Task: estimate the PBE result for the point defect v_{S}⁰ (site 1 of 3) in H3AlS3 in P212121, No. 19 (28-atom cell, chemical potentials of the pure elements).
Answer: defect formation enthalpy ΔHf 1.42 eV

Task: estimate the PBEsol result for the point defect v_{Au}⁰ in AuMn in Pm-3m, No. 221 (Au-rich limit, 32-atom supercell).
Answer: defect formation enthalpy ΔHf 1.59 eV

Q: What does LDA give for the point defect v_{Ta}⁰ in TaWSe4 in P-6m2, No. 187 (24-atom cell, chemical potentials of the pure elements) (remark: doubtful: it includes the strain energy of another functional's geometry)?
A: The defect formation enthalpy ΔHf is 4.09 eV.

Task: estimate the PBE result for the point defect O_{i}⁰ in Hg in P6/mmm, No. 191 (27-atom cell, chemical potentials of the pure elements).
Answer: defect formation enthalpy ΔHf 0.41 eV

Q: What does PET-MAD-S 1.6+D3(BJ) (machine-learned potential) give for a neutral Zn-on-As antisite (next to 1 Na, 2 Sc and 4 Zn) in NaScZn4As4 in P-1 (30-atom cell, from the pure elements)?
A: The defect formation enthalpy ΔHf is 2.62 eV.

Task: estimate the PBEsol result for the point defect C_{Ge}⁰ in GeC in P-6m2, No. 187 (Ge-rich limit, 36-atom supercell).
Answer: defect formation enthalpy ΔHf 1.26 eV

Q: What does PET-MAD-S 1.6 (machine-learned potential) give for the point defect Hg_{i}⁰ in montroydite (HgO) (Hg-rich limit, 32-atom supercell) (remark: doubtful: it includes the strain energy of another functional's geometry)?
A: The defect formation enthalpy ΔHf is 2.74 eV.

Q: What does PET-OMat-S (machine-learned potential) give for the point defect Hf_{Pt}⁰ in HfSnPtSe6 in P3m1, No. 156 (36-atom cell, chemical potentials of the pure elements) (remark: doubtful: it includes the strain energy of another functional's geometry)?
A: The defect formation enthalpy ΔHf is -1.52 eV.